{"compound": "Mg substituting for Si at the Σ11 (113)[1-10] symmetric tilt grain boundary in fluorite CoSi2", "system": "one solute atom per 0.94 nm²", "method": "DFT-r2SCAN", "remark": "not checked against measurements", "segregation energy at the most stable site, relative to a substitutional site in bulk CoSi2 (negative = favorable segregation) [eV]": -1.24}